formula, system, method, remark, ¹⁷⁷Hf isotropic hyperfine parameter a_iso [MHz], axial part (A∥ − A_iso)/2 of the ¹⁷⁷Hf hyperfine tensor [MHz]
m-HfO2, "magnesium substituting for hafnium neighboring yttrium substituting for hafnium (Mg(Hf)–Y(Hf)), charge 0, spin 1/2, about C1 symmetry, nucleus: Hf with 7 O at 2.05 to 2.29 Å, 2.29 Å from the atom with the most spin", HSE06, the isotropic part lacks core polarization, -7.69, 0.33